Calculated properties

W_Ga + H near the interface of amorphous HfO2 on amorphous InGaZnO4, a-InGaZnO4 side of interface 1, d = 6.1 Å; HISS (remark: one site in one model; includes a wider rearrangement of the stack; an unsure charge correction; not checked against measurements); passivation reaction energy (negative if exothermic) exchanging atoms with H2 molecules (Fermi level at mid-gap of amorphous InGaZnO4): -2.10 eV
an O vacancy with added 2 H near the interface of amorphous HfO2 on amorphous SiO2, 1.5 Å into the amorphous SiO2 from interface 1; r2SCAN meta-GGA (remark: one site in one model; not checked against measurements); passivation reaction energy (negative if exothermic) exchanging atoms with H2 molecules (Fermi level at mid-gap of amorphous HfO2): -0.59 eV
V_O–H complex near the SiO2/GaN(1-100) interface, a-SiO2 side of interface 1, d = 0.7 Å; HISS (remark: one site in one model; not checked against measurements); passivation reaction energy (negative if exothermic) exchanging atoms with H2 molecules (Fermi level at mid-gap of GaN): -0.93 eV
SiO2/Si(001) interface (model 2), Si dangling bond (backed by three Si, a centre of the Pb family) with added H near the interface, distance from interface 2 into the Si: 1.3 Å; HISS (remark: one site in one model; a lower structure may be missing; the same calculation in HSE06 missed its lab check); passivation reaction energy (negative if exothermic) exchanging atoms with H2 molecules (Fermi level at mid-gap of Si): -1.19 eV